First-principles data

Calculations on cleavage on the (10-10) plane of Cd (space group P63/mmc) (cut between atomic planes 1.71 Å apart) with PBEsol on rescaled r²SCAN geometries (remark: not checked against measurements) yield an unrelaxed work of separation (both surfaces combined) of 1.367 J m⁻² and a maximum traction under rigid separation (estimated at the r2SCAN peak-traction opening) of 9.16 GPa.